Computed values

Sn3GeS6Se2 (space group C2/m) was studied in PET-OMAD-S (machine-learned potential), where its bulk elastic modulus equals 41 GPa.

Within MACE-MPA-0 (machine-learned potential), ordered Cd<sub>0.375</sub>Hg<sub>0.125</sub>Zn<sub>0.5</sub>Se (space group R3m, #160) is found to have a bulk elastic modulus of 46 GPa.

Within MACE-MPA-0+D3(BJ) (machine-learned potential), Se<sub>2</sub>SnZn (space group R3m, #160) is found to have a bulk elastic modulus of 29 GPa.

Within PET-OMAD-S (machine-learned potential), AsB<sub>4</sub>Sb<sub>3</sub> (space group P-43m, #215) is found to have a bulk elastic modulus of 106 GPa.

HgZnS2 (space group P3m1) was studied in SevenNet-0 (machine-learned potential), where its bulk elastic modulus equals 53 GPa.

Within rigid-ion Morse (force field), ordered Ba<sub>0.5</sub>Sr<sub>0.25</sub>Ca<sub>0.25</sub>SnO<sub>3</sub> (space group I4/mmm, #139) is found to have a bulk elastic modulus of 155 GPa.

As<sub>2</sub>B<sub>5</sub>P<sub>3</sub> (space group Imm2, #44) was studied in PBEsol, where its bulk elastic modulus equals 158 GPa.

Within PET-OMAD-S (machine-learned potential), ordered Hg<sub>0.5</sub>Zn<sub>0.5</sub>Se (space group P3m1, #156) is found to have a bulk elastic modulus of 55 GPa.

CoCuSn<sub>2</sub> (space group P-3m1, #164) was studied in PBEsol, where its bulk elastic modulus equals 115 GPa.

ordered AlP<sub>0.25</sub>Sb<sub>0.5</sub>As<sub>0.25</sub> (space group Cm, #8) was studied in PBE, where its bulk elastic modulus equals 60 GPa.

Bi<sub>2</sub>SbScTe<sub>6</sub> (space group Cm, #8) was studied in PET-MAD-S 1.6+D3(BJ) (machine-learned potential), where its bulk elastic modulus equals 30 GPa.

Within LDA, CdLi (space group P4/mmm, #123) is found to have a bulk elastic modulus of 43 GPa.

Within PET-OMAD-S (machine-learned potential), ordered Cu<sub>2</sub>Zn<sub>0.5</sub>Hg<sub>0.5</sub>SiSe<sub>4</sub> (space group C2, #5) is found to have a bulk elastic modulus of 68 GPa.

Cu<sub>2</sub>InO<sub>4</sub>Sc (space group C2/m, #12) was studied in PBEsol, where its bulk elastic modulus equals 139 GPa.

Within revPBE+D3, ordered Mg<sub>0.25</sub>Cd<sub>0.25</sub>Zn<sub>0.5</sub>O (space group Pm, #6) is found to have a bulk elastic modulus of 110 GPa.

Within PBEsol, CoNiPt (space group I4mm, #107) is found to have a bulk elastic modulus of 246 GPa.